monoclinic HfO₂ (space group #14), Sc–Sr defect pair (Sc_Hf–Sr_Hf) by PBE0 (remark: the host may rearrange around Sc_Hf–Sr_Hf(0); the host may rearrange around Sr_Hf(+1)) -> binding energy (positive if they attract) (Sc_Hf(-1) + Sr_Hf(+1) → Sc_Hf–Sr_Hf(0)) 0.96 eV
monoclinic ZrO₂, Ga–vacancy defect pair (Ga_Zr–V_O) by DFT-HSE06 -> binding energy (positive if they attract) (Ga_Zr(0) + v_O(+2) → Ga_Zr–v_O(+2)) 0.89 eV, binding energy (positive if they attract) (Ga_Zr(-1) + v_O(+2) → Ga_Zr–v_O(+1)) 1.20 eV, binding energy (positive if they attract) (Ga_Zr(-1) + v_O(0) → Ga_Zr–v_O(-1)) 1.41 eV, binding energy (positive if they attract) (Ga_Zr(-1) + v_O(-1) → Ga_Zr–v_O(-2)) 1.33 eV, binding energy (positive if they attract) (Ga_Zr(-1) + v_O(-1) + e⁻ → Ga_Zr–v_O(-3)) 1.37 eV
alpha-quartz SiO₂, vacancy–H defect pair (V_Si–Hᵢ) by DFT-HSE06 (remark: v_Si–H_i(-1) may not be converged; the host may rearrange around v_Si(-2)) -> binding energy (positive if they attract) (v_Si(-2) + H_i(+1) → v_Si–H_i(-1)) 4.63 eV
HfZrO4 (space group Pc), Ga on Hf's site next to Ti on Hf's site, an ordered alloy by DFT-r2SCAN -> binding energy (positive if they attract) (Ga_Hf(0) + Ti_Hf(0) → Ga_Hf–Ti_Hf(0)) 0.25 eV, binding energy (positive if they attract) (Ga_Hf(-1) + Ti_Hf(0) → Ga_Hf–Ti_Hf(-1)) 0.15 eV, binding energy (positive if they attract) (Ga_Hf(-1) + Ti_Hf(-1) → Ga_Hf–Ti_Hf(-2)) -0.07 eV, binding energy (positive if they attract) (Ga_Hf(-1) + Ti_Hf(-2) → Ga_Hf–Ti_Hf(-3)) -0.17 eV